First-principles data

[B3LYP-D4/C-PCM with no outer waters] aqueous [Hf(HO2)2(O2)(OH)2]²⁻, distorted pentagonal bipyramidal, singlet, ligand bound by 4 O and 1 OH, protonated at O and coordinated O; ligand, in any protonation state: peroxide: shortest Hf–O_lig distance = 2.067 angstrom, longest bond length from Hf to the ligand's O = 2.159 Å, bond length from Hf to the ligand's OH = 2.419 Å, shortest hafnium–hydroxide bond length = 2.070 angstrom, longest Hf–O(hydroxo) distance = 2.125 angstrom